We ran HISS on an O vacancy with added H near the interface of amorphous Al₂O₃ on ZnO(112̄0) (0.5 angstroms inside the ZnO from interface 1) (remark: one site in one model; shallow levels aren't counted; the passivant doesn't stay bonded at the defect; its depth differs with its charge) and found that its equilibrium trap charge state with the Fermi level at E_v of ZnO is 3 e and its stable charge state for the Fermi level at the ZnO conduction band minimum is 1 e.